With CCSD(T)//ωB97X-D3(BJ), we obtain for the gas-phase dissociative ionization e⁻ + InMe(iBu) → In(iBu)⁺ + CH3 + 2 e⁻ (remark: not checked against measurements) a thermochemical reaction threshold ΔE(0 K) of 7.98 eV.
With B2GP-PLYP-D3(BJ)//ωB97X-D3(BJ), we obtain for the gas-phase ion-pair formation e⁻ + Hf(EtCp) → Hf⁺ + EtCp⁻ + e⁻ (remark: not checked against measurements; spin-contaminated; an atom's spin-orbit lowering may be too small) a thermochemical reaction threshold ΔE(0 K) of 9.05 eV.
With ωB97M-V//ωB97X-D3(BJ), we obtain for electron-impact ion-pair formation from gas-phase InFI giving InI⁺ and F⁻ (remark: not checked against measurements) a thermochemical reaction threshold ΔE(0 K) of 8.31 eV.
With r2SCAN-D4//ωB97X-D3(BJ), we obtain for electron-impact ion-pair formation from gas-phase TiHCl$_3$ giving TiHCl$_2$⁺ and Cl⁻ (remark: not checked against measurements; a ground state's spin is unsure) a thermochemical reaction threshold ΔE(0 K) of 9.32 eV.